Computed values

## an isolated pair of neutral Os and Ir atoms, lowest electronic state found, relative to the separate atoms
scalar-relativistic CCSD(T) results
remark: not checked against measurements; lacks spin-orbit coupling, which matters here
interaction energy ΔE_int at 1.1 Å: 182.5 eV
interaction energy ΔE_int at 1.2 Å: 109.9 eV
interaction energy ΔE_int at 1.3 Å: 65.03 eV
interaction energy ΔE_int at 1.4 Å: 37.42 eV
interaction energy ΔE_int at 1.5 Å: 20.48 eV
interaction energy ΔE_int at 1.6 Å: 10.18 eV

## single gas-phase pair of neutral Lu and Pb atoms, lowest state found, referenced to the free atoms
scalar-relativistic MP2 results
remark: not checked against measurements; lacks spin-orbit coupling, which matters here
interaction energy ΔE_int at 2 Å: 4.294 eV
interaction energy ΔE_int at 2.2 Å: 0.849 eV
interaction energy ΔE_int at 2.4 Å: -0.742 eV
interaction energy ΔE_int at 2.6 Å: -1.738 eV